Calculated properties

hexagonal AuZn5 [P-62m], at 2.5 GPa / HSE06 / density of states N(E) averaged over approximately EF ± 0.2 eV 0.140 states/eV per atom
tetragonal NiCo2In3 [P4/mmm] / rVV10 / density of states N(E) averaged over approximately EF ± 0.2 eV 0.555 states/eV per atom / spin polarization ratio near the Fermi energy -0.33 % / maximum local spin moment 0.706 μB
orthorhombic BeTa [Cmcm], on the lattice of BeZr / r2SCAN / density of states N(E) averaged over approximately EF ± 0.2 eV 0.664 states/eV per atom / average electron speed at the Fermi level 4.686 10⁵ m/s / unscreened plasma energy averaged over polarisation directions 5.074 eV / orientationally averaged ρλ figure of merit 9.670 10⁻¹⁶ Ω m²
FeSi [Pm-3m], -2% biaxial strain in the (111) plane / LAK / density of states N(E) averaged over approximately EF ± 0.2 eV 0.202 states/eV per atom / average electron speed at the Fermi level 1.446 10⁵ m/s / ΔE vs. the undeformed cell 12.20 meV atom⁻¹ / average in-plane normal stress (+ tensile, − compressive) -9.894 GPa
rhombohedral ScSbFe2O6 [R3], on the lattice of ScSbNi2O6 / r2SCAN / density of states N(E) averaged over approximately EF ± 0.2 eV 0.415 states/eV per atom / spin polarization ratio near the Fermi energy -100 % / maximum local spin moment 3.551 μB
tetragonal TiCoAl [I4mm], -0.5% uniaxial strain along [001] / r2SCAN+rVV10 / density of states N(E) averaged over approximately EF ± 0.2 eV 0.919 states/eV per atom / average electron speed at the Fermi level 2.209 10⁵ m/s / unscreened plasma energy averaged over polarisation directions 3.388 eV / Drude ħω_p (ab-plane component) 3.293 eV / c-axis Drude plasma frequency 3.570 eV / orientationally averaged ρλ figure of merit 12.87 10⁻¹⁶ Ω m²
orthorhombic Ba2Al6BiSb [Amm2] / HSE06 / density of states N(E) averaged over approximately EF ± 0.2 eV 0.310 states/eV per atom
cubic MgYCu2 [Fm-3m], on the lattice of MgYAu2 / HSE06 / density of states N(E) averaged over approximately EF ± 0.2 eV 0.805 states/eV per atom / average electron speed at the Fermi level 5.123 10⁵ m/s
orthorhombic CaNiZn [Imma], on the lattice of CaNiAu / HSEsol / density of states N(E) averaged over approximately EF ± 0.2 eV 0.492 states/eV per atom
trigonal Ag2AuSn2 [P3m1] / WC / density of states N(E) averaged over approximately EF ± 0.2 eV 0.373 states/eV per atom
hexagonal TiMg2 [P6/mmm] / BEEF-vdW / density of states N(E) averaged over approximately EF ± 0.2 eV 1.357 states/eV per atom / average electron speed at the Fermi level 2.167 10⁵ m/s / Voigt–Reuss–Hill shear modulus 30.09 GPa / E_VRH 76.78 GPa / C11 115.3 GPa / C12 35.28 GPa
tetragonal Sc2AsO2 [I4/mmm] / LDA / density of states N(E) averaged over approximately EF ± 0.2 eV 0.127 states/eV per atom
C49 zirconium disilicide / HSE06 / density of states N(E) averaged over approximately EF ± 0.2 eV 0.223 states/eV per atom
RuB2-type osmium diboride, -2% biaxial strain in the (001) plane / AM05 / density of states N(E) averaged over approximately EF ± 0.2 eV 0.196 states/eV per atom / ΔE vs. the undeformed cell 17.09 meV atom⁻¹ / average in-plane normal stress (+ tensile, − compressive) -15.63 GPa
tetragonal Ti3Pt2Al [P4/mmm] / HSE06 / density of states N(E) averaged over approximately EF ± 0.2 eV 0.761 states/eV per atom / Voigt–Reuss–Hill shear modulus 72.88 GPa / E_VRH 192.0 GPa / C11 237.7 GPa / C12 172.2 GPa / C13 119.5 GPa
SnSi3Ge4 [P3m1], at 1.5 GPa / rSCAN / density of states N(E) averaged over approximately EF ± 0.2 eV 0.077 states/eV per atom
trigonal CsNaSn2Sb2 [P-3m1] / PBEsol / density of states N(E) averaged over approximately EF ± 0.2 eV 0.472 states/eV per atom
orthorhombic CaYC4 [Cmmm], +3% uniaxial strain along [001], other dimensions held / LDA / density of states N(E) averaged over approximately EF ± 0.2 eV 0.164 states/eV per atom
monoclinic Sc4AlGa3 [Cm] / LDA / density of states N(E) averaged over approximately EF ± 0.2 eV 1.014 states/eV per atom
cubic V3Hg [Pm-3n] / LDA / density of states N(E) averaged over approximately EF ± 0.2 eV 1.769 states/eV per atom / spin polarization ratio near the Fermi energy -7.74 % / maximum local spin moment 0.244 μB
tetragonal TaNbRu3Co3 [P4mm] / rSCAN / density of states N(E) averaged over approximately EF ± 0.2 eV 1.020 states/eV per atom
tetragonal LaRh2Si2N [I4/mmm], +4.5% biaxial strain in the (100) plane, other dimensions held / HSE06 / density of states N(E) averaged over approximately EF ± 0.2 eV 0.293 states/eV per atom / ΔE vs. the undeformed cell 75.81 meV atom⁻¹ / average in-plane normal stress (+ tensile, − compressive) 15.53 GPa
trigonal ReMoSSe3 [P3m1] / optB88-vdW / density of states N(E) averaged over approximately EF ± 0.2 eV 0.602 states/eV per atom
rhombohedral Mo2CrMn3 [R-3m], +1% biaxial strain in the (0001) plane / r2SCAN / density of states N(E) averaged over approximately EF ± 0.2 eV 1.352 states/eV per atom / ΔE vs. the undeformed cell 3.289 meV atom⁻¹ / average in-plane normal stress (+ tensile, − compressive) 4.240 GPa
Cu3Ga [Pm-3m] / HSE06 (remark: doubtful: the k-mesh, or the interpolation on it, may be too coarse) / density of states N(E) averaged over approximately EF ± 0.2 eV 0.239 states/eV per atom / average electron speed at the Fermi level 13.12 10⁵ m/s
orthorhombic TiTa2Ru [Immm] / PBEsol / density of states N(E) averaged over approximately EF ± 0.2 eV 0.589 states/eV per atom / average electron speed at the Fermi level 5.096 10⁵ m/s / Voigt–Reuss–Hill shear modulus 100.3 GPa / E_VRH 260.4 GPa / unscreened plasma energy averaged over polarisation directions 5.612 eV / orientationally averaged ρλ figure of merit 9.525 10⁻¹⁶ Ω m²
rhombohedral titanium(I) fluoride (TiF) [R-3m] / r2SCAN+D3(BJ) / density of states N(E) averaged over approximately EF ± 0.2 eV 0.325 states/eV per atom / average electron speed at the Fermi level 1.583 10⁵ m/s
cubic Ba2As [Fm-3m] / HISS+SOC / density of states N(E) averaged over approximately EF ± 0.2 eV 0.483 states/eV per atom / average electron speed at the Fermi level 5.026 10⁵ m/s
In4N3P [P3m1] / PBEsol / density of states N(E) averaged over approximately EF ± 0.2 eV 0.087 states/eV per atom
BaAg2Si2 [I4/mmm], +1% biaxial strain in the (110) plane / LDA (VWN) / density of states N(E) averaged over approximately EF ± 0.2 eV 0.368 states/eV per atom
tetragonal Pb2Fe2OS2F2 [I4/mmm], at 6 GPa / PBEsol+SOC / density of states N(E) averaged over approximately EF ± 0.2 eV 0.501 states/eV per atom / maximum local spin moment 3.156 μB / largest orbital moment magnitude on any atom 0.046 μB
Ga5N2P2Sb [R3m] / HSE06 (remark: doubtful) / density of states N(E) averaged over approximately EF ± 0.2 eV 0.133 states/eV per atom